Calculated properties

amorphous HfO2 with 6.7 OH per nm², trichloro(cyclopentadienyl)hafnium adsorbed on a full inhibitor layer of acetylacetone (enol) (bound by Hacac + OH* → C5H7O2* + H2O; 3.3 per nm²), less one molecule per cell,, 1.19 nm² cell / r²SCAN+rVV10 (remark: one patch of a glass that a learned potential made) / closest approach of the molecule's Cl to any surface H atom 2.69 Å / z(Hf, precursor) − z(top heavy atom, undisturbed layer) 1.4 Å / net Bader charge of the adsorbed molecule 0.00 e
bare TiN(100) slab, reaction Mo(CO)6 → Mo(CO)5* + CO* at a full inhibitor layer of 1-hexyne (bound by BuCCH → C6H9* + ½ H2; 5.6 per nm²), surface cell area 1.78 nm², p = 10 Pa / transition-state theory on rev-vdW-DF2//r²SCAN+rVV10 (remark: not checked against measurements; from a constrained structure, not a true saddle; the inhibitors move aside, over an unknown barrier; with estimated vibrations) / base-10 logarithm of the reactive sticking coefficient, 250 °C -44.8